First-principles data

Crystal; System; Functional; Remark; Result
SiHOCH(CH2N(CH3)2)(CH3)* + H* formation from SiH2OCH(CH2N(CH3)2)(CH3)* on (100)-oriented, nickel-terminated δ-Ni2Si (axes chosen so that b < a < c); -; harmonic transition-state theory on optB88-vdW//rev-vdW-DF2; the same calculation in rev-vdW-DF2 missed its lab check on barriers; "log10(k_1/s⁻¹), forward step, T = 200 °C 9.1; log10(k_1/s⁻¹), forward step, T = 300 °C 9.8; log10(k_1/s⁻¹), forward step, T = 400 °C 10.3; log10 of the reverse rate constant in s⁻¹ at 300 °C, per site at unit coverages 11.9"
hydroxylated monoclinic HfO2(-111), with 2.3 terminal OH and 2.3 bridging OH per nm²; "band of the bend of OH bonded to two Hf (mixed with the Hf-O stretch of OH bonded to two Hf; the 2nd highest in wavenumber of 3 such; one mode per cell) at the reacting site before the step O-HfCl3* + H2O → O-HfCl2(OH)* + HCl (earlier: HfCl4 binds at O-H and loses Cl as HCl), 1.3 nm² cell"; r2SCAN+rVV10; "not checked against measurements; less sure, as it couples to atoms that were held"; per-cell infrared absorption intensity for light polarized normal to the surface 0.2 km/mol